Computed values

[r²SCAN+rVV10] rock-salt LaN(100) slab [Fm-3m]: surface energy per unit area = 0.78 J/m^2
[r²SCAN+rVV10] rock-salt MnTe [Fm-3m], (100) surface: surface energy per unit area = 0.44 J/m^2
[PBEsol] AlNb12Sb2Si(211) slab [Fm-3]: surface energy per unit area = 2.17 J/m^2
[r²SCAN+rVV10] rock-salt PbTe(210) slab: surface energy per unit area = 0.43 J/m^2
[PBEsol] SrLa4Ti4O15 [P-3c1], (0001) surface: surface energy per unit area = 0.85 J/m^2
[r2SCAN] Ag3CdLa3Mg2(140) slab [Amm2]: surface energy per unit area = 0.91 J/m^2
[r²SCAN+rVV10] HgPo [Fm-3m], (331) surface: surface energy per unit area = 0.42 J/m^2
[r2SCAN] zinc-blende BePo(331) slab (remark: may be polar): surface energy per unit area = 0.53 J/m^2